{"formula": "Rb2LaAtO6", "sg": "R-3m", "xc": "r2SCAN meta-GGA", "average Bader charge of Rb [e]": 0.88, "average Bader charge of La [e]": 2.16, "average Bader charge of At [e]": 3.30, "average Bader charge of O [e]": -1.20}